First-principles data

formula & system & method & remark & result \\
\hline
gas-phase reaction Pt(CH3)3Cp → Pt(CH3)2Cp + CH3 & - & RPBE//PBE0-D3(BJ) & not checked against measurements & molar reaction enthalpy at 298 K 175.2 kJ/mol \\
the gas-phase ligand exchange RuOF4 + AlCl3 → RuOClF3 + AlCl2F & - & CCSD(T)//ωB97X-D3(BJ) & not checked against measurements & ΔH of reaction at 298 K -72.6 kJ/mol \\
gas-phase reaction InEt2(hmds) + NH3 → InEt2(NH2) + SiMe3(NHSiMe3) & hmds: bis(trimethylsilyl)amido & ωB97M-V//PBE0-D3(BJ) & not checked against measurements & enthalpy change of the reaction at 298 K 25.5 kJ/mol; Gibbs free energy of reaction at 298 K and 1 bar 12 kJ/mol; Gibbs free energy of reaction at 500 K and 1 bar 1 kJ/mol; Gibbs free energy of reaction at 700 K and 1 bar -12 kJ/mol \\
gas-phase reaction AlH2(OEt) → AlH2(OH) + C2H4 & - & ωB97M-V//PBE0-D3(BJ) & not checked against measurements & enthalpy change of the reaction at 298 K 51.8 kJ/mol; Gibbs free energy of reaction at 298 K and 1 bar 9 kJ/mol; Gibbs free energy of reaction at 500 K and 1 bar -21 kJ/mol; Gibbs free energy of reaction at 700 K and 1 bar -51 kJ/mol \\
gas-phase reaction ZnMe2 + H2S → ZnMe(SH) + CH4 & - & CCSD(T)//PBE0-D3(BJ) & not checked against measurements & enthalpy change of the reaction at 298 K -107.1 kJ/mol \\
the gas-phase reaction Sn(NMe2)2 → SnH(NMe2) + MeN=CH2 & - & r2SCAN-D4//PBE0-D3(BJ) & not checked against measurements & enthalpy change of the reaction at 298 K 132.6 kJ/mol \\
the gas-phase protolysis WF6 + CH3OH → W(CH3O)F5 + HF & - & PBE0-D3(BJ)//ωB97X-D3(BJ) & the same calculation in ωB97M-V missed its lab check on transition metals' reaction enthalpies & ΔH of reaction at 298 K -21.0 kJ/mol \\
the gas-phase ligand exchange TaI5 + AlH(CH3)2 → TaHI4 + Al(CH3)2I & - & ωB97M-V//ωB97X-D3(BJ) & not checked against measurements & ΔH of reaction at 298 K -71.8 kJ/mol; Gibbs free energy of reaction at 100 °C and 1 bar -77.7 kJ/mol; Gibbs free energy of reaction at 200 °C and 1 bar -79.5 kJ/mol; Gibbs free energy of reaction at 300 °C and 1 bar -81.3 kJ/mol; Gibbs free energy of reaction at 400 °C and 1 bar -83.1 kJ/mol \\
gas-phase reaction GaMe2(NHtBu) → GaMe2(NH2) + Me2C=CH2 & - & r2SCAN-D4//PBE0-D3(BJ) & not checked against measurements & enthalpy change of the reaction at 298 K 59.3 kJ/mol \\
gas-phase reaction RuCp2 + Si(OH)(NH2)3 → Ru(OSi(NH2)3)Cp + CpH & second reactant: a molecular model of a silanol on nitride; surface modeled: silicon nitride & r2SCAN-D4//ωB97X-D3(BJ) & not checked against measurements; the new group bends back onto the metal, which a surface may not allow & ΔH of reaction at 298 K 192.8 kJ/mol \\
the gas-phase reaction Ti(NEt2)4 + HF → TiF(NEt2)3 + HNEt2 & - & PBE0-D3(BJ) & not checked against measurements & enthalpy change of the reaction at 298 K -122.4 kJ/mol; molar reaction entropy Δ_rS_m at 298 K and 1 bar 42 J/(mol K) \\
gas-phase reaction GaI3 + H2S → GaI2(SH) + HI & - & CCSD(T)//PBE0-D3(BJ) & not checked against measurements & enthalpy change of the reaction at 298 K 34.9 kJ/mol \\